amorphous oxide with a metal composition of In:Ga:Zn = 3:1:1, In atom (neighbours O at 2.02, 2.08, 2.08, 2.11 and 2.31 Å; nearest metal Ga at 3.05 Å; 4.03 Å from the defect) at an O vacancy (charge +1; the missing O was bonded to 2 In, 1 Ga and 1 Zn; nearest metals Ga at 1.6 Å, In at 2.2 Å, In at 2.3 Å, Zn at 2.6 Å and Ga at 3.2 Å) | HSE06 on r2SCAN geometries (remark: not checked against measurements; a learned potential made the glass; the structure isn't a minimum in HSE06; it may ionize in a larger cell; this method's Ga and In couplings were 30 to 70% too small in two measured radicals; the isotropic part lacks core polarization; this form is never the stable one in HSE06) | A_iso(¹¹⁵In): 76.3 MHz | ¹¹⁵In A-tensor principal value (smallest by absolute value): 75.2 MHz | ¹¹⁵In hyperfine interaction along the principal axis of second-strongest coupling: 76.1 MHz | principal hyperfine parameter A_ii of ¹¹⁵In (largest in magnitude): 77.8 MHz
amorphous-phase In₂O₃, In atom (bonded to 5 O; 3.95 Å from the defect) at an O vacancy holding one H (charge -1; as H on metal; the missing O was bonded to 3 In; nearest metals In at 1.8 Å, In at 1.9 Å, In at 2.2 Å, In at 3.5 Å and In at 3.5 Å) | DFT (r2SCAN) (remark: not checked against measurements; a learned potential made the glass; it may ionize in a larger cell; metals trap two of the electrons, and in HSE06 such forms are almost never as stable as charge +1; without the cell's charged background, about 0.2 eV higher per unit of positive charge; with the core hole its sign may differ) | In 1s XPS binding energy shift (initial-state approximation) referenced to the mean of all In sites in the defect-free film: 0.06 eV | In 1s binding energy shift in the initial-state approximation, relative to the same atom without the defect: -0.01 eV
amorphous In-Ga oxide (In:Ga = 3:1), Ga atom (neighbours O at 1.88, 1.90, 1.93, 1.95 and 2.12 Å; nearest metal In at 3.05 Å), defect-free, quenched sample 1 | LAK ΔSCF on r2SCAN geometries (remark: not checked against measurements; a learned potential made the glass) | Ga 2p chemical shift in binding energy, referenced to the average of all Ga sites in the defect-free film: -0.33 eV
two-atom system of uncharged Nb and Te in free space, lowest electronic state found, classical scattering by the repulsive part of the potential, by centre-of-mass energy | scalar-relativistic r2SCAN (remark: not checked against measurements) | σ_MT(E = 100 eV): 5.60 Å² | σ_MT(E = 300 eV): 3.48 Å² | σ_MT(E = 1000 eV): 1.90 Å² | σ_MT(E = 3000 eV): 1.03 Å²
rutile TiO₂ with 2 Ti replaced by Mg and 2 oxygen vacancies in a supercell of 8 formula units, lowest arrangement found, stress-free, space group P1, the ideal rutile cell's axes a ≤ b, single domain at 0 K and fixed strain | DFT (PBEsol) (remark: the same calculation in r2SCAN+rVV10 missed its lab check; the rutile cell is probably only metastable; undoped rutile TiO2 comes out much too soft) | secant permittivity along b between ±1 MV/cm: 26.4 | field-induced polarization at 1 MV/cm along the b axis, for the stiffer field polarity: 2.24 μC cm⁻² | energy storage density at 1 MV/cm along b, in the stiffer direction: 1.11 J/cm³ | b-axis polarization induced by a 1 MV/cm field of the softer polarity: 2.26 μC cm⁻² | b-axis energy storage density (ESD) at 1 MV/cm in the softer sense: 1.13 J/cm³
process e⁻ + SnF(OH) → SnF + OH⁻ (dissociative attachment, gas phase) | CCSD(T)//ωB97X-D3(BJ) (remark: not checked against measurements) | thermochemical onset at 0 K: 2.39 eV
clean Ru(0001) surface, reaction Ru(tmm)(CO)3 → Ru(tmm)(CO)2* + CO* (Ru(tmm)(CO)3 = tricarbonyl(trimethylenemethane)ruthenium) at a full inhibitor layer of methanethiol (bound by MeSH → CH3S* + ½ H2; 6.3 per nm²), less one molecule per cell,, 1.57 nm² cell | r2SCAN+rVV10 (remark: not checked against measurements; a spectator ligand has slipped on or left its metal; the inhibitors move aside, over an unknown barrier) | reaction energy with the products still adsorbed, referenced to the separated reactants: -1.79 eV
gas-phase reaction Ir(allyl)(CO)2 → Ir(allyl)(CO) + CO | r2SCAN-D4//PBE0-D3(BJ) (remark: not checked against measurements) | bond dissociation enthalpy at 298 K: 268.9 kJ mol⁻¹
thermal ALD of CuAl2 on Al-terminated θ-CuAl2(001) from Cu(P(CH3)3)Cp, then Al(CH3)3, doses: 10 Pa for 2 s then 100 Pa for 10 s, with 5 s purges | a mean-field microkinetic model on r2SCAN+rVV10//rev-vdW-DF2 (worse than guessing on published processes) (remark: this model missed its lab check; the precursor already loosens a ligand as it lands; the model has no sink for the precursor's carbon, so any that stays limits growth; saturation is unsure, as dense layers rebuild the surface; the cycles deposit an excess of the co-reactant's metal, off the film's composition, with solid C favoured; the co-reactant alone keeps depositing its own metal) | net growth per cycle (GPC) of Al at 400 °C: 69 atoms/nm² | net growth per cycle (GPC) of Cu at 400 °C: 0.49 atoms/nm²
the reaction CH3CH2OH* → CH2CH2OH* + H* on Rh(111) precovered with 6.0 Cl per nm², 1.01 nm² cell | harmonic transition-state theory on r2SCAN+rVV10//rev-vdW-DF2 (remark: the same calculation in rev-vdW-DF2 missed its lab check on clean surfaces' barriers; the slab's lower magnetic state isn't used) | log₁₀ of the forward rate constant k_f (s⁻¹) at 200 °C: 4.3 | log₁₀ of the forward rate constant k_f (s⁻¹) at 300 °C: 5.5 | log₁₀ of the forward rate constant k_f (s⁻¹) at 400 °C: 6.4 | log10 of the backward rate constant in site⁻¹ s⁻¹ at 300 °C and unit coverages: 8.7
low-density amorphous InGaZnO₄ (5.53 g/cm³), In atom (with a share of the trapped electrons; neighbours O at 2.07, 2.10, 2.13 and 2.15 Å; nearest metal In at 3.05 Å; 4.56 Å from the defect) at interstitial H (charge -1; as a hydroxyl; nearest metals Ga at 2.4 Å, Ga at 2.5 Å, Zn at 2.5 Å, Zn at 2.7 Å and In at 2.9 Å) | LAK ΔSCF on r2SCAN geometries (remark: not checked against measurements; a learned potential made the glass; metals trap two of the electrons, and in HSE06 such forms are almost never as stable as charge +1; includes a lasting rearrangement of the glass; without the cell's charged background, about 0.2 eV higher per unit of positive charge) | In 3d chemical shift in binding energy, referenced to the average of all In sites in the defect-free film: -0.15 eV
a-Al₂O₃ (7.2 OH/nm²), reaction O-H* + B2H6 → O-B2H5* + H2, 1.11 nm² cell | r2SCAN+rVV10 (remark: not checked against measurements; one patch of a glass that a learned potential made; the slab has a lower form) | overall reaction energy, separated reactants to separated products (annealed surface): -0.79 eV
V6Si5 [Ibam] | rev-vdW-DF2 | nearest-neighbour Si-Si distance: 2.410 angstrom | closest Si-V contact: 2.359 angstrom | nearest-neighbour V-V distance: 2.410 angstrom
Si–Ge oxidation reaction between HO₂⁻ and the SiH₂(GeH₃)–GeH₃ molecular cluster model of SiGe in aqueous solution, 3 further explicit waters, etchant at 1 mol/L, multistep oxidation | DLPNO-CCSD(T)/CBS//B3LYP-D4 plus ωB97M-V/SMD solvation (remark: this method missed its lab check; ωB97M-V's barriers for Ge and SiGe are far above those from measured etch rates) | free energy of activation ΔG_act (25 °C, max. rise from reactants or any prior minimum): 44.7 kJ mol⁻¹ | decadic logarithm of the Eyring–Polanyi rate per bond in s⁻¹ at 25 °C with etchant at 1 mol dm⁻³: 5.0
α-cristobalite SiO2(101) with 4.9 single silanols per nm², O atom (in C4H11O3Si; bonded to C and Si; accepting an H bond from O) of the adsorbed product of the step O-Si(OEt)3* + H2O → O-Si(OH)(OEt)2* + EtOH (earlier: Si(OEt)4 binds at O-H and loses OEt as EtOH), coverage 0.61 per nm² | r2SCAN+rVV10 (remark: the product may have lower forms) | d(O–C): 1.45 angstrom | d(O–Si): 1.63 angstrom | H···A hydrogen-bond length (accepted from O): 1.83 angstrom | z − z(top heavy atom of the adsorbate-free surface): 1.4 angstrom
reaction Ti(CH3CH(CH3)O)2* → Ti(CH3CH(CH3)O)(CH3C(CH3)O)* + H* on Al-terminated Al3Ti(110) | RPBE//rev-vdW-DF2 (remark: the barrier may be too low, as DFT didn't follow the whole path) | activation energy from the adsorbed reactant: 1.07 eV
surface reaction H₂* + Br* → HBr* + H* on the Mo(110) surface | r2SCAN+rVV10//rev-vdW-DF2 (remark: not checked against measurements) | reaction energy at infinite separation of the adsorbed species: 1.65 eV
clean Ir(111) surface, C atom (in C6H18HfN3; bonded to 3 H and N; C-N 1.45 Å) of the adsorbed product of the step Hf(NMe2)4 → Hf(NMe2)3* + NMe2*, coverage 0.98 per nm² | RPBE ΔSCF on r2SCAN+rVV10 geometries (remark: its lab check passed, but had no case like this; the product may have lower forms; the hole is probably overscreened in this small cell) | C 1s binding energy (referenced to the Fermi level, calibrated to one measured line): 285.64 eV
amorphous Ga2O3, Ga atom (bonded to 4 O; 3.36 Å from the defect) at interstitial H (charge -1; as H on metal; nearest metals Ga at 1.5 Å, Ga at 2.9 Å, Ga at 2.9 Å, Ga at 3.0 Å and Ga at 3.3 Å) | HSE06 on r2SCAN geometries (remark: such values missed their lab check; a learned potential made the glass; usually not the lowest form at this charge; the sign means little, as η is near 1) | gallium-71 quadrupolar coupling C_Q: 30.5 MHz
4-atom Al nanocluster on the (0001) face of 4H-SiC, with one hydrogen atom bound to each outermost silicon atom, lowest form found, unreacted with the surface | r2SCAN+rVV10 (remark: this method missed its lab check; a larger cell may hold a lower, longer shape) | per-atom dissociation energy of the supported cluster into isolated adatoms: 1.45 eV | binding energy of one atom to the rest of the adsorbed cluster, relative to an isolated adatom (positive if bound): 2.25 eV | formation energy per atom relative to the bulk metal: 1.98 eV | binding energy per atom relative to free atoms (positive = bound): 1.75 eV | reaction energy for dissociation into adsorbed fragments of 2 and 2 atoms: 2.65 eV
dissociative electron attachment to gas-phase SbHCl yielding Cl⁻ and SbH | CCSD(T)//ωB97X-D3(BJ) (remark: not checked against measurements) | thermochemical onset at 0 K: -0.47 eV
the aqueous cleavage of the Si-N bond of Si(NHSiH3)2F-NHSiH3 (a cluster model of silicon nitride) by HF with H3O⁺, 3 further explicit waters, etchant at 1 mol/L, its parts already together, associative path | ωB97M-V/C-PCM//B3LYP-D4 (remark: this method missed its lab check; in ωB97M-V/SMD it lies below a neighboring minimum, so is no barrier from that side) | TS4 Gibbs energy ΔG referenced to the separate reactants at 25 °C (transfer of hydrogen): -42.5 kJ mol⁻¹
Ta₂Si (ditantalum silicide) [I4/mcm, tetragonal], r2SCAN structure | HSE06 + Boltzmann transport with a constant mean free path (remark: the same calculation in r2SCAN missed its lab check) | 295 K ordinary Hall coeff. (low field, B along a, − for electrons, + for holes): 0.555 ×10⁻¹⁰ m³/C | low-field ordinary Hall coeff. (295 K, B ∥ c, n-type negative): -4.36 ×10⁻¹⁰ m³/C | direction-averaged initial slope dρ_H/dB of the ordinary Hall resistivity at 295 K (negative if electron-like): -1.08 ×10⁻¹⁰ m³/C
ZrB₂ (zirconium boride) [P6/mmm, hexagonal], Moᵢ diffusion | DFT (r2SCAN) | q_Bader(Mo) at the transition state: -0.23 e | local magnetic moment on Mo in the transition state: 0.0 μB | V_rel (saddle point): 27.9 Å³ | d_min(Mo-B) at the TS: 1.89 angstrom | d_min(Mo-Zr) at the TS: 2.12 angstrom
W (wolfram) [Im3̄m, cubic], in biaxial tension in (111), equal strains in the plane, free along its normal | DFT (r2SCAN) | dilatation (V − V_0)/V_0 at ε_biaxial = 0.8%: 1.0 % | dilatation (V − V_0)/V_0 at ε_biaxial = 2%: 2.5 % | dilatation (V − V_0)/V_0 at ε_biaxial = 4%: 5.2 % | dilatation (V − V_0)/V_0 at ε_biaxial = 6%: 8.2 % | dilatation (V − V_0)/V_0 at ε_biaxial = 8%: 11.4 % | dilatation (V − V_0)/V_0 at ε_biaxial = 10%: 14.7 %
Si₀.₅Ge₀.₅(100)-(2×1) with one F per dimer atom, etch step F2(g) → F (on its neighbour Si and a further Si) + F (on its neighbour Si), with the surface's Si-Si parted (the first reaction of F2 near the Ge-Si dimer bond of (*Si)2(*SiF)GeF), at a site where one Ge atom starts bonded to F at 1.74, Si at 2.40, Si at 2.41, Si at 2.46 Å, 1.22 nm² cell | rev-vdW-DF2//r2SCAN+rVV10 (remark: r2SCAN+rVV10 missed its lab check on barriers; another bond may react more easily; one random arrangement of the alloy; the saddle may be that of another motion) | activation barrier relative to the adsorbed state: 0.02 eV | transition-state energy vs. reactants at infinite separation: -0.09 eV | reverse barrier: 5.91 eV | overall barrier height, max(E_j − E_i) for state j after state i: 0.02 eV
the gas-phase abstraction Ru(Me-amd)2(CO)2 + H → Ru(CH3NC(CH3)NCH2)(Me-amd)(CO)2 + H2, Me-amd: N,N'-dimethylacetamidinate | transition-state theory with Eckart tunneling on r2SCAN-D4//ωB97X-D3(BJ) (remark: not checked against measurements) | log₁₀ of the rate coefficient in cm³ molecule⁻¹ s⁻¹ at 100 °C in the high-pressure limit: -8.8 | log₁₀ of the rate coefficient in cm³ molecule⁻¹ s⁻¹ at 200 °C in the high-pressure limit: -9.0 | log₁₀ of the rate coefficient in cm³ molecule⁻¹ s⁻¹ at 300 °C in the high-pressure limit: -9.3 | log₁₀ of the rate coefficient in cm³ molecule⁻¹ s⁻¹ at 400 °C in the high-pressure limit: -9.4
Nb12O29 [C2/m] | optB88-vdW//rev-vdW-DF2 (remark: has imaginary modes; open d shells are described poorly without a U; only collinear orders in a small cell were searched) | M_tot per f.u.: 0.89 μB | maximum local moment m_max: 0.14 μB
AlH(Me-amd) adsorbed on Cu(111), Me-amd: N,N'-dimethylacetamidinate | rev-vdW-DF2 | Bader net charge Q_ads: 0.67 e | ΔΦ upon adsorption (1 adsorbate per 0.9 nm²): -1.53 eV | wavenumber of the stiffest harmonic adsorbate mode: 3052 1/cm
m-phase Hf₀.₇₅Zr₀.₂₅O₂ (P21/c), uncompensated V_O site fraction 1.56%, stress-free, one quasi-random Hf24Zr8O63 cell | hybrid DFT (HSE06) (remark: not checked against measurements) | shortest edge length of the pseudo-cubic unit cell: 5.133 angstrom | intermediate axis length of the pseudocubic unit cell: 5.180 angstrom | maximum pseudocubic lattice parameter: 5.303 angstrom
LiTaO₃ (lithium metatantalate) [R3c, rhombohedral], LiNbO3-type structure, in compression along [2-1-10], other stresses relaxed | DFT (PBEsol) (remark: not checked against measurements) | theoretical compressive strength at the first true-stress peak: 24.1 GPa | nominal compressive strain at the stress maximum: 16 %
monoclinic HfO₂(1̄11) hydroxylated to 2.3 bridged and 2.3 terminal OH groups/nm², surface Hf atom (bonded to 6 O and H, and to C of the adsorbate; 1.8 Å below the adsorbate-free surface's top heavy atom) beside intact adsorbed AlMe2(OiPr), coverage 0.76 per nm² | PBEsol ΔSCF on r2SCAN+rVV10 geometries (remark: its lab check passed, but had no case like this; its calibration, in a metal, may not carry over; less sure for a transition metal in a compound) | Hf 4f7/2 core-electron binding energy (CEBE) from the adsorbate-free substrate's vacuum level on a scale anchored to one measured line: 21.05 eV